formula & system & theory & remark & result \\
\hline
wurtzite Al0.75Sc0.25N with B on 12.5% of the cation sites & stress-free, one quasi-random Al30Sc12B6N48 cell, single domain & DFT (PBEsol) & not checked against measurements & piezoelectric constant e33 2.99 C/m²; piezoelectric constant e31 -0.65 C/m²; piezoelectric constant e15 -0.22 C/m²; piezoelectric constant e31,f of a clamped film -2.47 C/m² \\
wurtzite Al₀.₆₇Sc₀.₃₃N(0001) thin-film capacitor with its top and bottom Al(111) electrodes shorted together & 8 cation planes thick, ordered alloy with zigzag chains of the rarer cation, fcc Al strained to fit the film, abrupt single-domain model, with 1/3 N removed for each outermost cation at its top interface, polarized toward the top interface & LDA on r2SCAN+rVV10 geometries & not checked against measurements; an electrode reconstructed; an electrode reconstructed in the reference capacitor; includes any change in the interface's reconstruction & energy change from the stoichiometric interface (relative to N2 at 0 K, uncorrected) 4.07 eV per N removed \\
gaseous Ni(CO)3(PH3) & name: tricarbonyl(phosphine)nickel & ωB97M-V without VV10//ωB97X-D3(BJ) & not checked against measurements & mean static electronic polarizability 15.1 Å³ \\
Si-Si bond cleavage in Si(SiH₃)(OH)F-SiH₃ (a cluster model of silicon) by OH⁻ in aqueous solution & associative attack at 1 molar etchant, with 3 more water molecules included explicitly & DLPNO-CCSD(T)/CBS//B3LYP-D4 plus ωB97M-V/SMD solvation & this method missed its lab check & Gibbs energy barrier at 25 °C (largest rise from the reactants or any minimum reached first) 52.9 kJ/mol; log10 of the Eyring rate per bond in s⁻¹ (25 °C, 1 mol/L of etchant) 3.5 \\
aqueous conversion of [Zn(OH)2(H2O)3] (distorted trigonal bipyramidal, singlet) to [Zn(OH)2(H2O)2] (tetrahedral, singlet) & any H2O consumed or released counted as liquid water & ωB97M-V/SMD//B3LYP-D4 with no outer waters & not checked against measurements & standard Gibbs energy change at 25 °C -11.0 kJ/mol \\
gas-phase dissociative electron attachment e⁻ + GaMe(OH)2 → Ga(OH)2 + CH3⁻ & - & r2SCAN-D4//ωB97X-D3(BJ) & not checked against measurements & thermochemical threshold energy at 0 K 3.09 eV \\
amorphous indium gallium zinc oxide with an atomic ratio of In:Ga:Zn = 1:2:1 & O atom (neighbours Ga at 1.85 Å (which has 4 O), Zn at 1.93 Å (4 O), Zn at 1.98 Å (5 O); 2.59 Å from the defect) at interstitial H (charge 0; as H on metal; nearest metals Zn at 1.7 Å, Ga at 2.3 Å, Ga at 2.6 Å, Ga at 2.9 Å and Ga at 3.0 Å) & HSE06 on r2SCAN geometries & a learned potential made the glass; this form is never the stable one in HSE06 & isotropic ¹⁷O hyperfine coupling -15.3 MHz; principal ¹⁷O hyperfine value (smallest in size) -0.3 MHz; principal ¹⁷O hyperfine value (middle in size) -0.5 MHz; principal ¹⁷O hyperfine value (largest in size) -44.9 MHz \\
clean Ru(0001) surface & reaction Ru(chd)(CO)3 → C9H7O3Ru* + H* (by C-H scission; Ru(chd)(CO)3 = tricarbonyl(1,3-cyclohexadiene)ruthenium) at a full inhibitor layer of trimethoxy(propyl)silane (bound by Si(nPr)(OMe)3 → SiC6H15O3* + ½ H2; 1.9 per nm²), A = 1.57 nm² per cell & rev-vdW-DF2//r2SCAN+rVV10 & not checked against measurements; an unconfirmed saddle; the inhibitors move aside, over an unknown barrier & transition-state energy (relative to the separated reactants) 1.11 eV; activation barrier (from the adsorbed state) 1.69 eV; shift of the transition-state energy by the inhibitor (inhibited less uninhibited surface, each at its best site) 3.51 eV \\